Relaxed structures from a DFT study of interstitial V at the perfect screw dislocation in Si (Fd-3m)

They can include metastable forms and reference structures, such as a clean host or a free molecule. Learned potentials proposed many of the starting structures, and made any amorphous part.

The defect in the dipole's cell (Si576V, charge +1, net moment 4 μB), relaxed in r2SCAN:
577
Lattice="20.3435 -18.8596 1.9249 19.8426 18.8596 -1.9245 0 0 15.3992" pbc="T T T"
Si 28.89 9.815 -0.956
Si 13.288 8.965 -0.687
Si 26.656 9.075 -0.732
Si 13.281 6.61 -0.625
Si 24.412 13.01 -0.573
Si 17.763 5.878 -0.46
Si 24.438 5.932 -0.532
Si 19.974 9.041 -0.491
Si 15.506 9.773 -0.549
Si 22.195 9.846 -0.534
Si 15.506 12.13 -0.515
Si 22.189 12.204 -0.482
Si 19.981 6.685 -0.45
Si 17.724 12.934 -0.44
Si 17.789 3.524 -0.322
Si 17.704 15.288 -0.309
Si 19.914 16.105 -0.289
Si 13.568 -0.452 0.047
Si 15.732 0.366 -0.03
Si 39.062 0.386 0.011
Si 19.851 18.457 -0.043
Si 5.596 0.441 0.08
Si 28.782 0.529 0.284
Si 13.501 -2.811 0.358
Si 5.487 2.786 0.357
Si 34.526 3.47 0.39
Si 26.845 -2.684 0.496
Si 32.307 2.648 0.513
Si 11.317 -3.702 0.643
Si 7.719 3.507 0.607
Si 11.305 -6.021 0.718
Si 7.714 5.882 0.701
Si 29.147 -6.661 0.832
Si 30.016 6.671 0.846
Si 30.021 9.03 0.921
Si 9.054 -6.686 1.044
Si 9.927 6.652 1.049
Si 9.931 9.017 0.97
Si 31.368 -5.905 1.194
Si 27.756 3.687 1.246
Si 27.764 6.006 1.171
Si 12.166 9.759 1.194
Si 25.546 9.85 1.241
Si 31.362 -3.532 1.287
Si 12.203 2.679 1.349
Si 14.41 5.846 1.347
Si 25.545 12.215 1.302
Si 6.762 -2.664 1.379
Si 16.632 6.646 1.44
Si 23.323 6.71 1.405
Si 16.627 9.003 1.392
Si 23.318 9.067 1.374
Si 18.848 9.807 1.434
Si 14.386 12.913 1.4
Si 4.544 -3.487 1.502
Si 33.593 -2.803 1.543
Si 25.568 2.807 1.526
Si 14.424 3.488 1.492
Si 21.104 5.907 1.482
Si 18.84 12.162 1.479
Si 21.057 12.968 1.467
Si 10.284 -0.55 1.601
Si 18.913 2.739 1.636
Si 21.125 3.55 1.613
Si 21.029 15.322 1.608
Si 33.476 -0.458 1.814
Si 25.505 0.45 1.836
Si 23.346 -0.373 1.902
Si 2.198 0.416 1.907
Si 12.403 0.355 1.881
Si 18.983 0.389 1.901
Si 35.702 0.359 1.913
Si 16.778 -0.43 1.952
Si 6.675 -0.339 2.027
Si 19.157 -16.122 2.181
Si 21.369 -15.308 2.201
Si 21.276 -3.549 2.203
Si 16.826 -2.782 2.184
Si 23.481 -2.715 2.248
Si 21.344 -12.953 2.332
Si 19.078 -6.703 2.337
Si 14.615 -3.589 2.288
Si 35.656 2.704 2.266
Si 4.361 3.573 2.284
Si 16.881 -12.221 2.372
Si 23.565 -12.156 2.406
Si 16.872 -9.863 2.422
Si 23.547 -9.797 2.437
Si 19.094 -9.059 2.38
Si 14.629 -5.944 2.419
Si 21.296 -5.897 2.354
V 25.83 -4.238 2.373
Si 14.657 -13.026 2.463
Si 25.797 -6.721 2.511
Si 10.152 -2.773 2.51
Si 12.413 -9.091 2.622
Si 25.789 -9.057 2.573
Si 12.415 -6.742 2.629
Si 28.158 -3.407 2.553
Si 31.158 3.482 2.557
Si 28.058 -5.841 2.707
Si 8.814 2.868 2.654
Si 31.153 5.847 2.696
Si 28.813 0.562 2.801
Si 8.71 0.562 2.931
Si 28.892 9.829 2.9
Si 7.934 -5.867 3.035
Si 11.06 5.85 3.043
Si 32.515 -6.75 3.115
Si 28.911 2.868 3.085
Si 26.662 9.074 3.145
Si 7.945 -3.498 3.154
Si 11.061 3.484 3.182
Si 13.285 6.635 3.231
Si 26.662 6.717 3.157
Si 13.281 8.997 3.17
Si 30.33 -2.758 3.271
Si 24.439 5.935 3.327
Si 15.507 9.781 3.302
Si 22.192 9.839 3.314
Si 15.501 12.137 3.336
Si 24.409 12.999 3.266
Si 17.757 5.87 3.387
Si 19.976 6.678 3.396
Si 19.971 9.034 3.356
Si 22.187 12.196 3.365
Si 17.72 12.941 3.412
Si 34.722 -3.592 3.458
Si 3.395 -2.718 3.484
Si 15.563 2.699 3.473
Si 17.778 3.514 3.524
Si 24.455 3.58 3.452
Si 17.698 15.297 3.547
Si 36.932 -2.785 3.558
Si 22.246 2.767 3.555
Si 19.908 16.108 3.567
Si 26.778 -0.326 3.702
Si 3.241 -0.378 3.822
Si 36.877 -0.431 3.787
Si 15.603 0.357 3.827
Si 22.288 0.413 3.819
Si 39.083 0.385 3.836
Si 19.832 18.458 3.832
Si 13.378 -0.459 3.929
Si 20.097 -0.4 3.853
Si 5.406 0.436 3.899
Si 32.509 0.361 3.862
Si 22.494 -16.094 4.101
Si 18.032 -15.345 4.139
Si 17.947 -3.57 4.121
Si 20.158 -2.75 4.096
Si 13.486 -2.803 4.207
Si 30.386 -0.529 4.153
Si 5.473 2.795 4.21
Si 18.006 -12.988 4.276
Si 24.687 -12.933 4.335
Si 20.227 -12.18 4.267
Si 20.218 -9.822 4.307
Si 15.751 -6.727 4.331
Si 22.438 -6.657 4.295
Si 17.968 -5.924 4.256
Si 24.593 -3.44 4.335
Si 34.523 3.489 4.253
Si 13.54 -12.243 4.435
Si 15.756 -9.084 4.363
Si 22.443 -9.017 4.353
Si 24.666 -5.852 4.402
Si 26.866 -2.645 4.375
Si 32.301 2.685 4.394
Si 26.913 -12.16 4.506
Si 13.537 -9.889 4.5
Si 26.923 -9.805 4.534
Si 11.255 -3.527 4.457
Si 7.658 3.683 4.494
Si 11.264 -5.901 4.554
Si 7.672 6.002 4.571
Si 29.148 -6.68 4.707
Si 30.02 6.652 4.688
Si 29.147 -9.042 4.764
Si 9.934 9.027 4.825
Si 30.019 9.015 4.764
Si 9.049 -6.668 4.902
Si 9.924 6.668 4.895
Si 31.407 -6.024 5.026
Si 27.804 5.886 5.034
Si 31.455 -3.709 5.133
Si 27.814 3.511 5.131
Si 12.163 9.775 5.073
Si 25.531 9.873 5.089
Si 6.771 -2.696 5.199
Si 12.213 2.649 5.226
Si 14.409 5.833 5.194
Si 16.628 9 5.24
Si 23.313 9.068 5.225
Si 25.53 12.226 5.155
Si 4.55 -3.503 5.339
Si 14.432 3.47 5.345
Si 21.098 5.907 5.329
Si 16.631 6.642 5.29
Si 23.315 6.711 5.256
Si 18.85 9.806 5.282
Si 18.845 12.163 5.325
Si 14.386 12.914 5.259
Si 21.064 12.972 5.314
Si 33.627 -2.808 5.398
Si 25.582 2.788 5.376
Si 8.689 0.532 5.451
Si 18.905 2.739 5.481
Si 21.117 3.551 5.457
Si 21.041 15.329 5.454
Si 6.571 -0.372 5.732
Si 33.669 -0.449 5.698
Si 18.964 0.387 5.727
Si 25.694 0.443 5.656
Si 16.775 -0.433 5.755
Si 23.461 -0.35 5.756
Si 2.196 0.414 5.807
Si 35.834 0.364 5.772
Si 12.298 0.324 5.875
Si 19.165 -16.125 6.025
Si 21.377 -15.315 6.047
Si 16.821 -2.784 6.022
Si 14.611 -3.595 6.131
Si 21.262 -3.534 6.061
Si 35.678 2.703 6.109
Si 4.357 3.573 6.14
Si 21.352 -12.959 6.18
Si 16.883 -12.212 6.225
Si 19.097 -9.051 6.233
Si 19.091 -6.696 6.188
Si 21.312 -5.888 6.201
Si 23.459 -2.68 6.18
Si 14.662 -13.014 6.324
Si 23.571 -12.158 6.257
Si 16.876 -9.855 6.275
Si 23.564 -9.801 6.29
Si 14.628 -5.949 6.259
Si 12.406 -9.09 6.444
Si 25.79 -9.021 6.424
Si 12.406 -6.733 6.431
Si 25.796 -6.659 6.361
Si 28.018 -3.517 6.407
Si 8.822 2.754 6.361
Si 31.126 3.484 6.437
Si 10.16 -2.883 6.502
Si 28.015 -5.876 6.56
Si 31.135 5.853 6.555
Si 30.365 -0.576 6.669
Si 28.89 9.815 6.744
Si 10.265 -0.578 6.78
Si 7.917 -5.862 6.894
Si 30.265 -2.883 6.943
Si 11.043 5.846 6.886
Si 32.507 -6.731 7.014
Si 7.914 -3.497 7.033
Si 11.029 3.478 7.004
Si 26.654 6.726 6.959
Si 13.288 8.964 7.014
Si 26.656 9.075 6.967
Si 28.917 2.759 7.079
Si 13.28 6.609 7.075
Si 24.412 13.009 7.127
Si 17.763 5.878 7.239
Si 24.439 5.928 7.167
Si 19.981 6.684 7.248
Si 19.974 9.04 7.208
Si 15.507 9.772 7.151
Si 22.195 9.846 7.166
Si 15.506 12.129 7.186
Si 22.189 12.204 7.218
Si 34.725 -3.593 7.321
Si 3.415 -2.72 7.326
Si 15.579 2.707 7.331
Si 24.451 3.572 7.295
Si 17.724 12.934 7.26
Si 36.931 -2.782 7.423
Si 22.236 2.775 7.401
Si 17.789 3.524 7.377
Si 17.707 15.288 7.396
Si 19.916 16.105 7.414
Si 32.4 0.325 7.569
Si 22.281 0.424 7.634
Si 13.567 -0.452 7.746
Si 3.372 -0.376 7.68
Si 20.076 -0.399 7.681
Si 26.669 -0.367 7.704
Si 36.875 -0.433 7.687
Si 15.731 0.366 7.668
Si 39.064 0.387 7.712
Si 19.852 18.457 7.658
Si 5.596 0.441 7.78
Si 22.489 -16.092 7.962
Si 18.044 -15.338 7.984
Si 17.931 -3.565 7.97
Si 20.139 -2.749 7.951
Si 28.787 0.537 7.99
Si 18.013 -12.985 8.123
Si 20.231 -12.18 8.112
Si 22.435 -6.666 8.149
Si 17.963 -5.921 8.103
Si 24.651 -3.508 8.11
Si 13.498 -2.811 8.055
Si 5.486 2.785 8.057
Si 34.527 3.471 8.09
Si 24.69 -12.931 8.194
Si 20.221 -9.825 8.155
Si 15.75 -9.082 8.214
Si 22.441 -9.022 8.198
Si 15.743 -6.725 8.181
Si 24.656 -5.866 8.238
Si 26.869 -2.69 8.231
Si 32.308 2.65 8.214
Si 13.525 -12.23 8.288
Si 13.522 -9.866 8.348
Si 11.315 -3.703 8.341
Si 7.718 3.508 8.307
Si 26.905 -12.132 8.404
Si 26.911 -9.781 8.398
Si 11.305 -6.021 8.417
Si 7.712 5.883 8.403
Si 29.151 -6.675 8.549
Si 30.015 6.671 8.546
Si 29.146 -9.038 8.62
Si 30.021 9.03 8.621
Si 9.053 -6.686 8.743
Si 9.929 9.015 8.672
Si 9.926 6.651 8.75
Si 31.364 -5.902 8.892
Si 27.752 3.688 8.946
Si 27.763 6.007 8.871
Si 12.164 9.76 8.894
Si 25.546 9.85 8.94
Si 31.355 -3.528 8.992
Si 12.203 2.679 9.049
Si 14.41 5.845 9.047
Si 25.545 12.214 9.002
Si 6.763 -2.664 9.079
Si 16.632 6.646 9.14
Si 23.323 6.709 9.103
Si 16.627 9.002 9.092
Si 23.319 9.066 9.073
Si 18.848 9.806 9.133
Si 14.383 12.913 9.098
Si 4.544 -3.487 9.202
Si 33.587 -2.802 9.239
Si 25.566 2.798 9.227
Si 14.424 3.487 9.191
Si 21.103 5.909 9.181
Si 18.839 12.162 9.178
Si 21.057 12.968 9.167
Si 10.285 -0.55 9.301
Si 18.912 2.74 9.335
Si 21.122 3.554 9.312
Si 21.03 15.322 9.309
Si 33.477 -0.458 9.516
Si 25.498 0.439 9.536
Si 23.334 -0.376 9.612
Si 2.198 0.416 9.607
Si 12.403 0.355 9.581
Si 18.981 0.39 9.599
Si 35.701 0.36 9.613
Si 16.775 -0.43 9.65
Si 6.676 -0.339 9.727
Si 19.159 -16.121 9.881
Si 21.369 -15.306 9.902
Si 21.269 -3.542 9.902
Si 16.817 -2.782 9.879
Si 21.347 -12.952 10.032
Si 19.083 -6.702 10.035
Si 21.3 -5.895 10.046
Si 14.609 -3.589 9.986
Si 23.476 -2.718 9.953
Si 35.656 2.703 9.966
Si 4.362 3.574 9.984
Si 16.881 -12.221 10.072
Si 23.565 -12.149 10.106
Si 16.872 -9.863 10.122
Si 23.565 -9.792 10.138
Si 19.094 -9.058 10.079
Si 14.629 -5.944 10.117
Si 14.657 -13.026 10.163
Si 25.792 -6.63 10.209
Si 10.153 -2.774 10.21
Si 12.413 -9.091 10.321
Si 25.784 -8.985 10.275
Si 12.414 -6.743 10.329
Si 28.042 -3.494 10.28
Si 31.155 3.482 10.258
Si 28.027 -5.861 10.404
Si 8.814 2.867 10.352
Si 31.152 5.847 10.395
Si 28.804 0.563 10.511
Si 8.71 0.561 10.63
Si 28.893 9.829 10.6
Si 7.934 -5.867 10.735
Si 11.06 5.851 10.744
Si 32.513 -6.749 10.814
Si 28.906 2.869 10.785
Si 26.662 9.075 10.845
Si 7.946 -3.498 10.854
Si 30.248 -2.772 10.936
Si 11.061 3.484 10.883
Si 13.285 6.635 10.931
Si 26.661 6.718 10.857
Si 13.28 8.997 10.868
Si 24.438 5.936 11.026
Si 15.506 9.781 11.001
Si 22.193 9.839 11.013
Si 15.499 12.137 11.035
Si 24.409 12.999 10.966
Si 24.452 3.582 11.149
Si 17.757 5.871 11.087
Si 19.976 6.679 11.096
Si 19.971 9.035 11.056
Si 22.188 12.196 11.064
Si 17.718 12.941 11.111
Si 34.712 -3.592 11.157
Si 3.396 -2.718 11.185
Si 15.563 2.699 11.173
Si 17.778 3.515 11.224
Si 17.694 15.297 11.246
Si 36.925 -2.785 11.258
Si 22.241 2.777 11.256
Si 19.905 16.108 11.267
Si 26.767 -0.336 11.407
Si 3.242 -0.378 11.522
Si 36.875 -0.432 11.487
Si 15.603 0.357 11.527
Si 22.278 0.428 11.516
Si 39.082 0.385 11.536
Si 19.832 18.458 11.532
Si 13.378 -0.459 11.629
Si 20.092 -0.398 11.552
Si 5.407 0.436 11.599
Si 32.499 0.355 11.561
Si 22.495 -16.094 11.8
Si 18.031 -15.346 11.839
Si 17.933 -3.571 11.816
Si 20.137 -2.75 11.784
Si 30.379 -0.549 11.841
Si 24.636 -3.491 11.926
Si 13.487 -2.803 11.907
Si 5.473 2.795 11.908
Si 18.005 -12.989 11.976
Si 24.688 -12.932 12.033
Si 20.226 -12.182 11.966
Si 20.217 -9.825 12.005
Si 22.439 -9.02 12.045
Si 15.75 -6.728 12.03
Si 22.433 -6.662 11.994
Si 17.967 -5.925 11.952
Si 34.519 3.486 11.952
Si 13.539 -12.243 12.134
Si 15.754 -9.085 12.062
Si 24.653 -5.852 12.084
Si 26.849 -2.661 12.053
Si 32.297 2.679 12.092
Si 26.91 -12.15 12.205
Si 13.536 -9.89 12.2
Si 26.913 -9.795 12.215
Si 11.256 -3.527 12.157
Si 7.659 3.682 12.192
Si 11.265 -5.901 12.253
Si 7.673 6.001 12.263
Si 29.152 -6.686 12.391
Si 30.019 6.652 12.387
Si 29.141 -9.043 12.465
Si 9.932 9.029 12.522
Si 30.019 9.015 12.464
Si 9.05 -6.667 12.602
Si 9.923 6.669 12.596
Si 31.403 -6.021 12.724
Si 27.803 5.887 12.734
Si 31.41 -3.702 12.807
Si 27.81 3.512 12.83
Si 12.162 9.776 12.771
Si 25.531 9.873 12.789
Si 6.773 -2.696 12.899
Si 12.213 2.649 12.926
Si 14.41 5.833 12.894
Si 16.628 9.001 12.94
Si 23.313 9.069 12.924
Si 25.531 12.227 12.855
Si 4.552 -3.503 13.039
Si 14.432 3.47 13.045
Si 21.096 5.91 13.031
Si 16.632 6.642 12.99
Si 23.314 6.712 12.955
Si 18.85 9.806 12.982
Si 18.844 12.164 13.024
Si 14.384 12.914 12.958
Si 21.064 12.972 13.014
Si 33.596 -2.812 13.087
Si 25.577 2.794 13.075
Si 8.69 0.531 13.15
Si 18.905 2.74 13.182
Si 21.116 3.556 13.159
Si 21.04 15.329 13.152
Si 25.683 0.45 13.348
Si 33.663 -0.453 13.395
Si 6.572 -0.372 13.432
Si 23.453 -0.349 13.443
Si 18.964 0.388 13.427
Si 16.775 -0.433 13.455
Si 2.196 0.414 13.506
Si 35.829 0.361 13.471
Si 12.299 0.324 13.575
Si 19.165 -16.125 13.725
Si 21.377 -15.315 13.747
Si 21.245 -3.535 13.743
Si 16.821 -2.783 13.723
Si 23.439 -2.695 13.744
Si 14.611 -3.594 13.833
Si 35.676 2.701 13.807
Si 4.358 3.572 13.839
Si 21.353 -12.959 13.879
Si 16.881 -12.214 13.925
Si 19.095 -9.053 13.93
Si 19.084 -6.698 13.888
Si 21.302 -5.889 13.892
Si 14.66 -13.016 14.024
Si 23.572 -12.156 13.955
Si 16.873 -9.857 13.974
Si 23.563 -9.799 13.983
Si 25.799 -6.65 14.039
Si 14.628 -5.949 13.959
Si 12.406 -9.09 14.143
Si 25.789 -9.015 14.114
Si 12.406 -6.733 14.131
Si 28.009 -3.5 14.09
Si 8.823 2.754 14.059
Si 31.123 3.479 14.136
Si 28.017 -5.861 14.24
Si 10.162 -2.883 14.203
Si 31.134 5.849 14.254
Si 30.361 -0.58 14.362
Si 10.266 -0.578 14.48
Si 7.917 -5.862 14.594
Si 11.044 5.846 14.585
Si 32.506 -6.73 14.709
Si 7.915 -3.497 14.733
Si 30.253 -2.883 14.65
Si 11.03 3.478 14.704
Si 26.654 6.727 14.659
Si 28.912 2.755 14.776
Si 34.71 -3.593 15.011
Si 3.415 -2.72 15.025
Si 15.579 2.707 15.032
Si 24.449 3.577 14.995
Si 36.92 -2.783 15.118
Si 22.238 2.774 15.099
Si 32.394 0.322 15.267
Si 22.282 0.42 15.326
Si 3.372 -0.376 15.38
Si 20.077 -0.399 15.381
Si 26.652 -0.359 15.397
Si 36.873 -0.434 15.385
Si 20.148 -2.749 15.646
Si 22.489 -16.092 15.661
Si 18.042 -15.339 15.684
Si 17.937 -3.564 15.672
Si 24.585 -3.476 15.686
Si 18.012 -12.985 15.823
Si 20.231 -12.18 15.811
Si 17.961 -5.921 15.803
Si 24.69 -12.931 15.891
Si 20.218 -9.824 15.853
Si 15.749 -9.083 15.914
Si 22.44 -9.021 15.89
Si 15.742 -6.726 15.882
Si 22.415 -6.662 15.851
Si 24.641 -5.875 15.907
Si 13.524 -12.232 15.988
Si 13.521 -9.867 16.048
Si 26.908 -12.139 16.099
Si 26.921 -9.788 16.075
Si 29.148 -9.029 16.319
